Simulation summary

compound, symmetry, case, method, remark, result
rhombohedral BeZn3Se4(11-20), No. 160, 5.8 Å thick, HISS, -, VBM depth below vacuum 6.71 eV
orthorhombic ordered Cs0.5K0.5PbBr3, No. 38, -, r²SCAN, -, electron band mass 0.64 m_0
Ag3Al, C2/c, "neutral Ag vacancy (next to 9 Ag and 3 Al), 32-atom cell", LDA, -, density of electronic states g(E) within roughly 0.4 eV on either side of the Fermi level 0.300 states/eV per atom
VCrB2, Amm2, "neutral B vacancy (site 2 of 2), 28-atom cell, from the pure elements", HSE, doubtful: it includes the strain energy of another functional's geometry, energy of formation 2.30 eV
Rb2NaRhBr6, -, "(10-10) film, about 13 Å thick (on the ordered crystal's own axes), with Cs for the outermost Rb", GGA-PBEsol, -, E_vac − E_CBM 3.47 eV
cubic MgRh2, No. 227, "point defect Ir_Rh, 1 of 16 replaced", HSE, -, density of electronic states g(E) within roughly 0.4 eV on either side of the Fermi level 0.564 states/eV per atom
monoclinic Cd2ZnSeTe2(010), No. 8, 4.4 Å thick, HSE, -, surface energy σ 0.20 J m⁻²
tetragonal CrMn2Si, No. 123, "neutral point defect Va_Si, supercell of 32 atoms", GGA-PBEsol, -, mean outward NN displacement Δr around the defect -0.003 Å; max. displacement of host atoms 0.047 Å